Calculated properties

MACE-MPA-0 (machine-learned potential) predicts that Ga substituting for Ge in Pd2Ge (space group I4/mmm) (1 in 8) (remark: doubtful) has a ΔE_sub of -0.34 eV. PBEsol+D3 gives a neutral vacant indium site in famatinite-type InGa3P4 (calculated in a cell of 32 atoms) (remark: doubtful) a net spin magnetic moment per cell of 0.184 Bohr magnetons and a max. atomic spin moment ms of 0.035 Bohr magnetons.